We ran r2SCAN+rVV10//rev-vdW-DF2 on CH<sub>3</sub>C(CH<sub>2</sub>)NCCHN adsorbed on CoSi(100) exposing both Co and Si atoms (remark: the same calculation in rev-vdW-DF2 missed its lab check; the slab's lower magnetic state isn't used) and found that its formation energy relative to CH<sub>4</sub>(g), NH<sub>3</sub>(g) and H<sub>2</sub>(g) is 6.27 eV.
When Cu(hfac) adsorbed on Al-terminated θ-CuAl2(001) (hfac: hexafluoroacetylacetonate) is calculated with RPBE//rev-vdW-DF2 (remark: the same calculation in rev-vdW-DF2 missed its lab check), the formation energy (reference states: Cu(s), H<sub>2</sub>O(g), CH<sub>4</sub>(g), HF(g), H<sub>2</sub>(g)) is 9.90 eV.
When adsorbed SiClCH2CHCH2 on the Si-terminated (011) facet of IrSi (axes chosen so that b < a < c) is calculated with r2SCAN+rVV10//rev-vdW-DF2 (remark: the same calculation in rev-vdW-DF2 missed its lab check), the reaction energy of formation from gaseous CH<sub>4</sub>, SiH<sub>4</sub>, HCl and H<sub>2</sub> is -0.35 eV.
We ran optB88-vdW//rev-vdW-DF2 on the CH<sub>3</sub>CHC(O)CHC/Ru(0001) adsorption system (remark: the same calculation in rev-vdW-DF2 missed its lab check) and found that its formation energy relative to CH<sub>4</sub>(g), H<sub>2</sub>O(g) and H<sub>2</sub>(g) is 3.92 eV.
When substitutional N at the O site in amorphous InGaZnO<sub>4</sub> quenched at 270 K/ps (replacing O that had bonds to Ga (1.84 Å), Zn (1.98 and 2.15 Å) and In (2.20 Å), n-type limit (E<sub>F</sub> at CBM), ½N<sub>2</sub> and ½O<sub>2</sub> reservoirs) is calculated with HSE06 (relaxed in HSE06) (remark: a learned potential made the glass; not checked against measurements, and a related check on crystals missed; one site in one model), the defect formation energy E^f[X^q] for q = +1 is 6.01 eV, the defect formation energy E^f[X^q] for q = 0 is 4.69 eV and the defect formation energy E^f[X^q] for q = -1 is 3.64 eV.
When H_O (one H on an O site) in amorphous In-Ga-Zn oxide with In:Ga:Zn = 1:2:1 (averaged over sites, Fermi level at E<sub>C</sub>, chemical potentials from ½O<sub>2</sub> and ½H<sub>2</sub>) is calculated with DD-PBE0 (remark: a learned potential made the glass; not checked against measurements; some of its traps are shallow in r2SCAN, and may ionise in a larger cell), the defect formation energy E^f[X^q] for q = -1 is 3.98 eV.
When Ti(N(CH3)2)2Cl adsorbed on Si-terminated C54-TiSi2(111) is calculated with r2SCAN+rVV10//rev-vdW-DF2 (remark: the same calculation in rev-vdW-DF2 missed its lab check; some starts fell apart, so it may be short-lived), the formation energy (reference states: Ti(s), CH<sub>4</sub>(g), NH<sub>3</sub>(g), HCl(g), H<sub>2</sub>(g)) is 0.07 eV.
When O vacancy close to the Al<sub>0.25</sub>Ga<sub>0.75</sub>N(0001)/Al<sub>2</sub>O<sub>3</sub> interface (2.9 Å inside the a-Al<sub>2</sub>O<sub>3</sub> layer, measured from interface 2 with the N-face (000-1) of Al<sub>0.25</sub>Ga<sub>0.75</sub>N, site bonded to 3 Al atoms, with the Fermi level at the Al<sub>0.25</sub>Ga<sub>0.75</sub>N VBM and the O<sub>2</sub> molecule as the chemical-potential reference) is calculated with DFT-r2SCAN (remark: one site in one model; includes a wider rearrangement of the stack; a lower structure may be missing; not checked against measurements), the E^f (q = +2) is 3.28 eV.
We ran RPBE//rev-vdW-DF2 on Ti(N(CH3)2) adsorbed on Si-terminated TiSi(210) (axes b < c < a) (remark: the same calculation in rev-vdW-DF2 missed its lab check) and found that its E<sub>f</sub> (vs. Ti(s), CH<sub>4</sub>(g), NH<sub>3</sub>(g), H<sub>2</sub>(g)) is 2.35 eV.
When H_O in a-InGaO (In:Ga = 3:1) (averaged over sites, Fermi level at E<sub>C</sub>, chemical potentials from ½O<sub>2</sub> and ½H<sub>2</sub>) is calculated with DFT-HSE06 (remark: a learned potential made the glass; not checked against measurements), the defect formation energy E^f[X^q] for q = +1 is 2.91 eV.
We ran HISS on the O-site Cl dopant in amorphous InGaZnO (In/Ga/Zn = 2/2/1) (at an O site originally bonded to In at 2.12 Å, Zn at 2.13 Å, In at 2.19 Å, In at 2.25 Å, Fermi level at the conduction band minimum, against ½Cl2 and ½O2) (remark: a learned potential made the glass; not checked against measurements; one site in one model) and found that its defect formation energy E^f[X^q] for q = +1 is 1.73 eV.
When CCH<sub>2</sub>CH<sub>2</sub>C adsorbed on the Ir(211) surface precovered with 3.7 × 10^14 O atoms/cm² (surface cell area 1.09 nm²) is calculated with optB88-vdW//rev-vdW-DF2 (remark: the same calculation in rev-vdW-DF2 missed its lab check on clean surfaces), the formation energy relative to CH<sub>4</sub>(g) and H<sub>2</sub>(g) is 3.30 eV and the adsorption energy difference from the bare surface (positive if weaker) is 0.66 eV.
We ran r2SCAN+rVV10//rev-vdW-DF2 on Co(CO)3 adsorbed on Si-terminated CoSi2(111) precovered with 2.7 Co per nm² (1.12 nm² cell) (remark: the same calculation in rev-vdW-DF2 missed its lab check on clean surfaces) and found that its E<sub>f</sub> (vs. Co(s), CH<sub>4</sub>(g), H<sub>2</sub>O(g), H<sub>2</sub>(g)) is 4.52 eV.
When Co(tmeda)(C2H5)Cl adsorbed on Co(0001) (tmeda: tetramethylethylenediamine) is calculated with RPBE//rev-vdW-DF2 (remark: the same calculation in rev-vdW-DF2 missed its lab check; some starts fell apart, so it may be short-lived), the formation energy (reference states: Co(s), CH<sub>4</sub>(g), NH<sub>3</sub>(g), HCl(g), H<sub>2</sub>(g)) is 9.36 eV.
When cyclo[C(CH2CH3)CH2CH2CHCH] adsorbed on Ru/Si-terminated CsCl-type RuSi(110) is calculated with r2SCAN+rVV10//rev-vdW-DF2 (remark: the same calculation in rev-vdW-DF2 missed its lab check), the formation energy relative to CH<sub>4</sub>(g) and H<sub>2</sub>(g) is 6.21 eV.
We ran DFT-r2SCAN on interstitial O in amorphous In-Ga-Zn oxide (In:Ga:Zn = 1:4:1) (mean over sites, Fermi level at the conduction band minimum, against ½O2) (remark: a learned potential made the glass; not checked against measurements, and a related check on crystals missed) and found that its defect formation energy E^f[X^q] for q = 0 is 0.73 eV and its defect formation energy E^f[X^q] for q = -2 is -1.50 eV.